Calculated properties

Compound, Case, Functional, Remark, Computed band gap change of the undoped host at the same electron concentration in a jellium background [eV], Blue shift of the absorption edge of the undoped host at the same electron concentration in jellium [eV], Drude effective mass of the pure host with as many conduction electrons on a homogeneous positive background [mₑ], Bare free-carrier plasmon energy of the impurity-free host with the same number of added electrons in jellium [eV]
β-Ga2O3 (space group C2/m) doped with 1.6×10²¹ cm⁻³ H (2.78% substitution on the O sublattice), "neutral dopant in a periodic supercell, site coordinated by 3 Ga (1 tetrahedral), undoped r2SCAN lattice parameters, Cs site symmetry, without SOC", TASK on r2SCAN geometries, "the same calculation in HSE06 missed its lab check; another form is close in energy, and other methods may prefer it", -0.056, 1.247, 0.490, 2.11